First-principles data

Q: What does r2SCAN+rVV10 give for Sb10S3 in R-3m?
A: The density of states at the Fermi level with spin-orbit coupling is 0.09 per eV per atom.

Task: estimate the r2SCAN result for Hf4TiC5 in #87.
Answer: density of states at the Fermi level with spin-orbit coupling 0.13 per eV per atom and cohesive energy including spin-orbit coupling 7.71 eV atom⁻¹

Task: estimate the r2SCAN result for BiU2N2 in #139.
Answer: density of states at the Fermi level with spin-orbit coupling 0.60 per eV per atom

Q: What does r2SCAN+rVV10 give for W2N3 in P63/mmc?
A: The density of states at the Fermi level with spin-orbit coupling is 0.37 per eV per atom and the cohesive energy including spin-orbit coupling is 6.31 eV atom⁻¹.

Task: estimate the r2SCAN+rVV10 result for Rb2Sc2InTe6 in #12.
Answer: density of states at the Fermi level with spin-orbit coupling 0.42 per eV per atom

Task: estimate the r2SCAN result for Sc2AsTe in #194.
Answer: density of states at the Fermi level with spin-orbit coupling 0.54 per eV per atom

Q: What does r2SCAN give for famatinite Cu3SbS4 in #121?
A: The density of states at the Fermi level with spin-orbit coupling is 0.12 per eV per atom.

Task: estimate the r2SCAN result for U2IrC2 in I4/mmm.
Answer: density of states at the Fermi level with spin-orbit coupling 0.87 per eV per atom

Q: What does r2SCAN+rVV10 give for HfTe3 in P21/m?
A: The density of states at the Fermi level with spin-orbit coupling is 0.28 per eV per atom.

Task: estimate the r2SCAN+rVV10 result for Sn5Se7 in #12.
Answer: density of states at the Fermi level with spin-orbit coupling 0.19 per eV per atom

Q: What does r2SCAN give for YbAg in #221?
A: The density of states at the Fermi level with spin-orbit coupling is 1.82 per eV per atom.

Task: estimate the r2SCAN+rVV10 result for AgCuHgSnSe4 in I-4.
Answer: density of states at the Fermi level with spin-orbit coupling 0.00 per eV per atom

Task: estimate the r2SCAN+rVV10 result for Ag2HgGeTe4 in #121.
Answer: density of states at the Fermi level with spin-orbit coupling 0.02 per eV per atom

Q: What does r2SCAN give for anti-ThCr2Si2-type La2BiO2?
A: The density of states at the Fermi level with spin-orbit coupling is 0.18 per eV per atom.

Task: estimate the r2SCAN+rVV10 result for Hg2SnGeAs4 in #82.
Answer: density of states at the Fermi level with spin-orbit coupling 0.004 per eV per atom

Task: estimate the r2SCAN+rVV10 result for TaS2 in R-3m.
Answer: density of states at the Fermi level with spin-orbit coupling 0.49 per eV per atom and cohesive energy including spin-orbit coupling 5.84 eV atom⁻¹
Experimentally, TaS2 (phase not stated) has a cohesive energy of 5.87 eV per atom.